formula & space group & system & functional & remark & WF [eV] \\
\hline
W2SnTe4Se2 & - & 2D sheet & DFT (r2SCAN) & doubtful & 4.95 \\
Rh4NiZn & C2/m & (010) surface, 3.9 Å film & DFT (r2SCAN) & - & 4.25 \\
ZrTe (zirconium monotelluride) & - & point defect Br(Te) in a sheet, substituted fraction x = 1/18 & DFT (r2SCAN) & doubtful & 3.65 \\
TiW2NbO8 & - & (010) film, about 10 Å thick (on the ordered crystal's own axes), with Se for the outermost O & DFT (r2SCAN) & - & 4.81 \\
tetragonal AgCu2Zn3 & P4/mmm, #123 & (1 1 0) slab, 8.0-Å-thick slab & DFT (PBEsol) & - & 4.63 \\
Nb2WS4Se2 & - & 2D sheet & DFT (PBEsol) & doubtful & 5.93 \\
orthorhombic CrPt5 & Cmmm, #65 & (0 1 0) slab, 11.7-Å-thick slab & DFT (PBEsol) & - & 5.46 \\
tetragonal Sc2HfGe2 & P4/mbm, #127 & (1 0 0) slab, 7.1-Å-thick slab & DFT (PBEsol) & - & 3.63 \\